DFT results

Within DD-r2SCANH with spin-orbit coupling, scheelite-type BaWO4 (space group I41/a) is found to have an offset of the lowest direct gap above the band gap computed with DD-r²SCANH of 0.06 eV.